hexagonal AsNiTi in P6_3/mmc, No. 194 by GGA-PBEsol → mean atomic volume 13.6 Å^3/atom
tetragonal Au4Si in I-42m, No. 121, uniaxial strain ε = -1.5% along [110] by r²SCAN → mean atomic volume 18.0 Å^3/atom